Calculated properties

Formula & Space group & Functional & Volume per atom [A^3/atom] \\
\hline
Ti3C2 & R3m & DFT-PBE & 12 \\
rhombohedral Zn2SSe & R3m & DFT-PBEsol & 21 \\